formula	symmetry	method	remark	result
tetragonal Pr$_5$Rh$_4$Sn$_{10}$	#127	r²SCAN	-	D(E$_F$) 0.46 per eV per atom
tetragonal Ba$_2$Pt$_4$AgZn$_3$	#115	r²SCAN	-	number of 3d electrons per zinc atom in filled states 10; barycentre of the filled part of the Zn 3d band referenced to the Fermi energy -7.07 eV
tetragonal Rh$_2$NbGa	#139	r²SCAN	-	Drude plasma frequency 3.23 eV; root mean square (RMS) electron velocity on the Fermi surface 4.10 ×10⁵ m/s; ρ·λ 22.6 ×10⁻¹⁶ Ω m²; minimum plasma energy ħω_p 2.24 eV; highest plasma frequency ω$_p$ in any direction 4.60 eV; ρ$_{0λ}$ along the best axis 13.1 ×10⁻¹⁶ Ω m²
rhombohedral Rb$_6$AgCl$_8$	#148	r2SCAN+rVV10	-	net spin moment 0.07 μB per atom
ScPtSn	P-62c	r²SCAN	-	interband ε$_2$ at 3 eV 16; interband ε$_2$ at 5 eV 9.6
monoclinic KLiPbS$_2$	#12	r2SCAN+rVV10	elastically unstable	stiffness coefficient c$_{46}$ 0.7 GPa
tetragonal Y$_2$PdPt$_4$Al$_3$	#115	r²SCAN	-	Y 4d PDOS at E$_F$ (states/eV/Y atom) 0.52; Pd 4d PDOS at E$_F$ (states/eV/Pd atom) 0.22; Pt 5d PDOS at E$_F$ (states/eV/Pt atom) 0.16; Al 3p PDOS at E$_F$ (states/eV/Al atom) 0.35
monoclinic Mo$_8$P$_5$	#6	r²SCAN	-	reflectance at a wavelength of 450 nm 54 %; reflectance at a wavelength of 550 nm 52 %; reflectance at a wavelength of 633 nm 55 %; reflectance at a wavelength of 650 nm 55 %
tetragonal Sr$_2$CaZn	#123	r²SCAN	-	Sr–Zn nearest-neighbor distance 3.36 angstrom; first-neighbor distance r(Ca–Ca) 3.95 angstrom
K2AuBr7	I4/mmm	HSE	-	calculated band-gap energy 1.75 eV
tetragonal AgBiW$_2$O$_8$	#82	r2SCAN shifted to the HSE06 gap + spin-orbit coupling	-	direct absorption edge (α = 1 μm⁻¹) 3.39 eV; calculated absorption onset energy minus bandgap 0.14 eV; direct absorption edge (α = 10 μm⁻¹) 4.46 eV; linear absorption coefficient (direct transitions, 589 nm) 0.00 per μm; ideal solar cell efficiency η (thickness L = 0.5 μm, direct absorption) 1.7 %
cubic YScAgAu	#216	r²SCAN	-	Drude plasma frequency 4.42 eV; root mean square (RMS) electron velocity on the Fermi surface 5.15 ×10⁵ m/s; ρ·λ 13.5 ×10⁻¹⁶ Ω m²
monoclinic C$_{16}$H$_6$S$_6$	#15	r2SCAN+rVV10	-	m$_h$* (∥ b) 1.2 m0; hole effective mass at 2 degrees from the crystallographic a direction 1.8 m0
tetragonal MnAu$_5$Zn$_4$	#123	r²SCAN	-	free-carrier plasma energy without interband screening 7.98 eV; minimum principal-axis bare plasma energy ħω_p,min 7.22 eV; plasmonic FOM (−Re ε/Im ε) at 633 nm 1.4; solar-weighted absorptance of an optically thick sample 20 %; visible light transmittance of a 10 nm film 33 %; spectral width of the indefinite-permittivity range 0.00 eV
Pr2Ti2O7	P21	r²SCAN	-	stiffness coefficient c$_{44}$ 50.5 GPa; stiffness coefficient c$_{55}$ 81.6 GPa; stiffness coefficient c$_{66}$ 124 GPa; stiffness coefficient c$_{15}$ 1.0 GPa; stiffness coefficient c$_{25}$ 1.0 GPa; stiffness coefficient c$_{35}$ 0.0 GPa
rhombohedral TlSmSe$_2$	#166	r2SCAN+rVV10 shifted to the HSE06 gap	-	refractive index for 589 nm light polarised normal to the c axis 3.01; refractive index for 589 nm light polarised parallel to the c-axis 3.10
NaCuZr2Se5	Cmcm	r2SCAN + spin-orbit coupling	-	r2SCAN band gap with spin-orbit coupling 0.61 eV
trigonal Cu$_3$AmS$_3$	#162	r²SCAN	-	net spin moment 0.86 μB per atom
monoclinic K$_2$In$_2$Se$_3$	#12	r2SCAN+rVV10	-	E_above_hull 0.0 meV atom⁻¹; cohesive energy 3.27 eV atom⁻¹; D$_{calc}$ 4.18 g/cm^3
FeIr	Cm	r²SCAN	-	stiffness coefficient c$_{46}$ 5.6 GPa
orthorhombic RuSbP	#31	r²SCAN	-	stiffness coefficient c$_{44}$ 140 GPa; stiffness coefficient c$_{55}$ 73.6 GPa; stiffness coefficient c$_{66}$ 127 GPa
VWCrMn	F-43m	r²SCAN	-	V–Cr nearest-neighbor distance 2.56 angstrom; V–Mn nearest-neighbor distance 2.56 angstrom; W–Cr nearest-neighbor distance 2.56 angstrom
rhombohedral NaBa$_3$TaO$_6$	#167	r²SCAN	-	number of 5p electrons per barium atom in filled states 5.9; mean energy of the filled barium 5p states measured from the valence band edge -10.56 eV; number of 5d electrons per tantalum atom in filled states 2.4; mean energy of the filled tantalum 5d states measured from the valence band edge -2.81 eV; number of 2p electrons per oxygen atom in filled states 5.2; mean energy of the filled oxygen 2p states measured from the valence band edge -1.37 eV
monoclinic Cs$_2$NiPd$_3$F$_{12}$	#12	r2SCAN+U	-	number of 5p electrons per cesium atom in filled states 6.0; mean energy of the filled cesium 5p states measured from the valence band edge -6.98 eV; number of 3d electrons per nickel atom in filled states 8.1; mean energy of the filled nickel 3d states measured from the valence band edge -2.91 eV; number of 4d electrons per palladium atom in filled states 8.0; mean energy of the filled palladium 4d states measured from the valence band edge -2.83 eV